| Compound | Symmetry | Functional | Static refractive index n(0) | High-frequency relative permittivity | n(589 nm) | Optical anisotropy Δn in the long-wavelength limit | Birefringence at 589 nm | Abbe's number |
|---|---|---|---|---|---|---|---|---|
| C3H7O5P | P21/c | r2SCAN+rVV10 shifted to the HSE06 gap | 1.57 | 2.46 | 1.58 | 0.067 | 0.070 | 74 |
| Pa2Na2O5Cl2 | I4/mmm | r2SCAN shifted to the HSE06 gap with spin–orbit coupling | 1.80 | 3.26 | 1.84 | 0.020 | 0.021 | 34 |